Simulation summary

* InTe in P-6m2, sheet, 1 layer: optB86b-vdW ionization energy 5.62 eV
* ZrSSe in P3m1, nanosheet, layer number N = 1: rev-vdW-DF2 (remark: doubtful) ionization energy 5.96 eV
* ordered Sc₀.₅Al₀.₅N in P4/mmm, (110) surface, slab thickness = 10.7 Å: PBE ionization energy 3.68 eV
* Si4C3Ge in Cm, (010) surface, 6.4 Å film: r2SCAN ionization energy 5.06 eV
* BiSb₅Se₉, nanosheet: PBE+D3(BJ) ionization energy 5.41 eV
* ScCu₂AlO₄ (scandium copper aluminum oxide) in P3̄m1, (112̄0) surface, slab thickness = 6.0 Å: LDA ionization energy 4.69 eV
* tetragonal BiOCl in P4/nmm, nanosheet, 2L: r2SCAN+D4 ionization energy 7.81 eV
* PbSnTe₂ (lead tin telluride) in R3̄m, (112̄0) surface, slab thickness = 4.5 Å: WC ionization energy 4.46 eV